Crystal; Symmetry; Case; Theory; Remark; Calculated max. energy gap near E_F [eV]; Calculated gap between the highest occupied and lowest unoccupied levels [eV]
Bi3Sb3Se2Te7; #1; neutral selenium self-interstitial, 30-atom supercell; HSE06+D3(BJ); -; 0.800; 0.800
ordered Cd0.5Hg0.5Se0.5Te0.5; #115; arsenic incorporated on the tellurium sublattice (next to 4 Hg), 1/8 substitution; SOGGA11; -; 0.596; 0.000
ilmenite nickel(II) titanate; #148; copper incorporated on the nickel sublattice, doped with 25% copper; DFT-PBEsol; "not the ground state; doubtful: the cell isn't fully relaxed"; 0.577; 0.000
Ga7P2As2Sb3; #8; neutral antimony on the phosphorus site (site 2 of 2), 28-atom supercell; evGW0@r2SCAN; -; 0.897; 0.897